Computed values

ordered CuAl0.5Ga0.5O2 in P2/m, 1 + 1 superlattice by HSE06 hybrid DFT => mean separation ⟨d⟩ between gallium and its 6 closest neighbors 1.979 Å, mean separation ⟨d⟩ between aluminum and its 6 closest neighbors 1.922 Å